Computed values

DFT-PBEsol predicts that TiTaVSi6 (P2) ((100)-plane biaxial strain: +1%) has an electronic density of states near the Fermi level (within about 0.2 eV) of 0.308 states/eV per atom, an E_strained − E_unstrained of 3.694 meV/atom and an average in-plane stress (tensile positive) of 4.438 GPa.

DFT-PBE gives Al2AgCu (P-6m2) an electronic density of states near the Fermi level (within about 0.2 eV) of 0.313 states/eV per atom and a mean carrier speed at the Fermi energy of 8.535 10⁵ m/s.

DFT-PBEsol gives CoFe2 (Fmmm) an electronic density of states near the Fermi level (within about 0.2 eV) of 0.688 states/eV per atom, a mean carrier speed at the Fermi energy of 3.818 10⁵ m/s, a spin polarization P close to the Fermi level of -36.53 % and a highest spin magnetic moment among all atomic sites of 2.540 μ_B.

PBEsol+D3(BJ) gives B1 ZnSe an electronic density of states near the Fermi level (within about 0.2 eV) of 0.275 states/eV per atom, a mean carrier speed at the Fermi energy of 5.289 10⁵ m/s and an energy relative to wurtzite of 187.4 meV/atom.